Simulation summary

crystal  space group  case  method  mid-gap defect formation energy in the most favourable chemical-potential limit [eV]
rhombohedral InCdSbTe  R3m  V_Te center  the study of a defect (r2SCAN+rVV10, against HSE06's band edges)  1.47
tetragonal InAgS2  -  Fe_Ag center  the study of a defect (r2SCAN, against HSE06's band edges)  0.20